DFT results

| Crystal | System | Theory | Remark | Result |
|---|---|---|---|---|
| O vacancy near the interface of amorphous Al2O3 on bixbyite In2O3(001) | 0.0 Å into the amorphous Al2O3 from interface 2, at a site bonded to 2 Al + 2 In, Fermi level at the VBM of bixbyite In2O3, against O2 molecules | r²SCAN | one site in one model; a nearby site is lower; a lower state of another sort isn't counted; not checked against measurements | formation energy of the +1 charge state 3.27 eV |
| CH2OH on (CH3)3CN/Mo(321) at a precoverage of 3.0 (CH3)3CN/nm² | 1.67 nm² cell | optB88-vdW//rev-vdW-DF2 | the same calculation in rev-vdW-DF2 missed its lab check on clean surfaces; the layer has a lower arrangement that the search missed; the search may have missed a lower arrangement of the layer | ΔEf (vs. CH4(g), H2O(g), H2(g)) 0.35 eV |
| Cu(CF3C(O)CC(CF3)O)(vtms) adsorbed on Al/Cu-terminated η2-CuAl(001) (axes b < c < a) | vtms: vinyltrimethylsilane, SiC5H12 | RPBE//rev-vdW-DF2 | the same calculation in rev-vdW-DF2 missed its lab check | formation energy relative to Cu(s), CH4(g), SiH4(g), H2O(g), HF(g) and H2(g) 14.78 eV |
| SiH3 adsorbed on Si-terminated CoSi2(111) precovered with 2.7 Me-amd per nm² | 1.49 nm² cell, Me-amd: N,N'-dimethylacetamidinate | RPBE//rev-vdW-DF2 | the same calculation in rev-vdW-DF2 missed its lab check on clean surfaces; the layer has a lower arrangement that the search missed | formation energy with SiH4(g) and H2(g) as reference states -0.42 eV |
| Ti(N(CH3)2)3Cp adsorbed on Si-terminated C54-TiSi2(111) precovered with 3.3 N(CH3)2 per nm² | 1.82 nm² cell | optB88-vdW//rev-vdW-DF2 | the same calculation in rev-vdW-DF2 missed its lab check on clean surfaces | formation energy relative to gas-phase Ti(N(CH3)2)3Cp -0.96 eV |
| O vacancy with one H inside, in amorphous SnZnO (cation ratio Sn:Zn = 2:1) | mean over sites, Fermi level at the conduction band minimum, against ½O2 and ½H2 | HSE | a learned potential made the glass; not checked against measurements | energy required to form the defect in charge state +1 2.68 eV |
| HCO on CO/Ru(10-15) at a precoverage of 8.9 CO/nm² | 1.35 nm² cell | rev-vdW-DF2 | this method missed its lab check on clean surfaces; the layer rearranges into a higher form than its reference, and a lower one may exist; the search may have missed a lower arrangement of the layer | ΔEf (vs. CH4(g), H2O(g), H2(g)) 1.37 eV; ΔΔE_ads vs. clean surface (positive = weaker binding) 0.74 eV |
| near-interface oxygen vacancy in the Al2O3/As-terminated In0.5Ga0.5As(001) stack | 5.2 Å into the amorphous Al2O3 from interface 2, the lower As-terminated (001) face of In0.5Ga0.5As against Al2O3, at a site bonded to 3 Al, Fermi level at the VBM of In0.5Ga0.5As, against O2 molecules | r²SCAN | one site in one model; not checked against measurements | formation energy of the 0 charge state 6.44 eV |